Computed values

## F/Si(100)-(2×1) (1 ML, one F per dimer atom), Si atom (in C3H9Si; bonded to 3 C, and to F of the surface) of reacted SiHMe3 (split into C3H9FSi (with F from the slab, with no bond to the surface) and H (on Si)), areal coverage of 0.85 per square nanometer
HSE06 ΔSCF on r2SCAN+rVV10 geometries results
remark: its lab check passed, but had no case like this; other products may be lower
Si 2p3/2 core-level binding energy (CLBE, from the surface's pre-adsorption vacuum level, aligned to one measured peak): 107.15 eV
Si 2p3/2 binding energy shift relative to the substrate peak: 1.43 eV

## α-cristobalite-type SiO2(101) with 4.9 CH3/nm² attached to surface silicon atoms, surface Si atom (bonded to 3 O, and to F of the adsorbate; 2.3 Å below the adsorbate-free surface's top heavy atom) beside reacted XeF2 (split into CH3FXe (with CH3 from the slab, with no bond to the surface) and F (on Si)), areal coverage of 0.61 per square nanometer
r2SCAN ΔSCF on r2SCAN+rVV10 geometries results
remark: its lab check passed, but had no case like this; other products may be lower
Si 2p3/2 core-level binding energy (CLBE, from the surface's pre-adsorption vacuum level, aligned to one measured peak): 108.17 eV
Si 2p3/2 binding energy shift relative to the substrate peak: 0.71 eV
Si 2p3/2 BE shift from the substrate line (initial-state part only): 0.47 eV
screening component of the substrate-referenced silicon 2p3/2 binding-energy shift: 0.24 eV